First-principles data

CaAgAu2 (space group Cmcm, No. 63) by r2SCAN meta-GGA → interband ε2 (3 eV) 2.9, interband ε2 (5 eV) 5.3
CaRu2Ga2B (space group P4/mmm) by r2SCAN meta-GGA → colour CIELAB (L*) 70, colour CIELAB (a*) -1, colour CIELAB (b*) 2, colour CIELAB (C*) 2
PaOSeCl (space group R3m, No. 160) by r2SCAN+rVV10 → mean Bader basin volume (Pa) 16.9 Å³, mean Bader basin volume (O) 10.5 Å³, mean Bader basin volume (Se) 31.4 Å³, mean Bader basin volume (Cl) 28.2 Å³
SrRuSbO6 (space group P312, No. 149) by r2SCAN meta-GGA → sizes of spin moments (with spin-orbit coupling, Ru) 1.57 μB
K4CdNp3O12 (space group Im-3m) by r2SCAN+U → mean Bader basin volume (K) 18.2 Å³, mean Bader basin volume (Cd) 14.7 Å³, mean Bader basin volume (Np) 13.8 Å³, mean Bader basin volume (O) 14.9 Å³
La8AuGa2 (space group C2/m, No. 12) by r2SCAN meta-GGA → reflectance (450 nm) 65 %, reflectance (550 nm) 65 %, reflectance (633 nm) 65 %, reflectance (650 nm) 65 %
MgFeAl4 (space group Pmma) by r2SCAN meta-GGA → magnetisation 0.12 T, spin polarisation at Fermi level -4 %
MgNi2O4 (space group Cm) by r2SCAN+U → magnetisation 0.11 T, spin polarisation at Fermi level 100 %
Cd5Ga2Se8 (space group I-4m2, No. 119) by r2SCAN+rVV10 → energy of formation -0.70 eV per atom
C10H16Br6In2P2 (space group Pm, No. 6) by r2SCAN+rVV10 → nearest neighbours (C–H) 1.08 Å, nearest neighbours (C–C) 1.38 Å, nearest neighbours (C–P) 1.81 Å, nearest neighbours (In–Br) 2.48 Å
SrFe2In3 (space group Cmcm, No. 63) by r2SCAN meta-GGA → states at the Fermi level per eV per atom of its element (Sr 4d) 0.28, states at the Fermi level per eV per atom of its element (Fe 3d) 0.94, states at the Fermi level per eV per atom of its element (In 5s) 0.022, states at the Fermi level per eV per atom of its element (In 5p) 0.20
MgCoPd6 (space group P4/mmm, No. 123) by r2SCAN meta-GGA → nearest neighbours (Co–Pd) 2.72 Å, nearest neighbours (Pd–Pd) 2.72 Å, nearest neighbours (Mg–Pd) 2.73 Å
YScO3 (space group Ibca) by r2SCAN shifted to the HSE06 gap → onset of direct absorption at 1 per μm 5.72 eV, calculated onset above band gap 0.10 eV, onset of direct absorption at 10 per μm 6.30 eV, direct absorption at 589 nm 0.00 per μm, efficiency of an ideal solar cell 0.5 μm thick by direct absorption 0.0 %
Ti2CuB2 (space group Cmmm, No. 65) by r2SCAN meta-GGA → permittivity at 633 nm (ε1) 5.5, permittivity at 633 nm (ε2) 18
Sr3GeO5 (space group P4/ncc, No. 130) by r2SCAN meta-GGA → elastic constant (C11) 101 GPa, elastic constant (C12) -6.3 GPa, elastic constant (C13) 51.5 GPa, elastic constant (C33) 146 GPa, elastic constant (C44) 56.7 GPa, elastic constant (C66) 32.2 GPa
C14H14O5 (space group P-1) by r2SCAN+rVV10 → mean electron mass 4.30 electron masses